First-principles data

Compound & System & Functional & Result \\
\hline
CoCp(CO)2 adsorbed on Co/Si-terminated CoSi(100) precovered with 5.1 CH3 per nm² & periodic surface cell of 1.56 square nanometres & rev-vdW-DF2 & shortest Co–Si bond length between adsorbate and surface 2.41 Å; shortest adsorbate-surface Co-Co bond length 2.61 Å; shortest C–Co bond length between adsorbate and surface 1.78 Å; longest Co-C bond length in the adsorbate 2.17 Å; longest C-C bond length in the adsorbate 1.45 Å; longest C-O bond length in the adsorbate 1.19 Å \\
Co(CO)4 on N(CH3)2-covered, Si-terminated CoSi2(111) (N(CH3)2 coverage 2.7 nm⁻²) & periodic surface cell of 1.12 square nanometres & rev-vdW-DF2 & shortest Co–Si bond length between adsorbate and surface 2.34 Å; shortest C–Co bond length between adsorbate and surface 1.90 Å; shortest C–Si bond length between adsorbate and surface 2.24 Å; shortest O–Si bond length between adsorbate and surface 1.78 Å; longest Co-C bond length in the adsorbate 1.91 Å; longest C-O bond length in the adsorbate 1.34 Å \\